Calculated properties

compound & space group & case & theory & surface energy per unit area [J/m^2] \\
\hline
SnGeO4 & Cmmm & (100) surface, 9.7 Å film & DFT (PBEsol) & 1.24 \\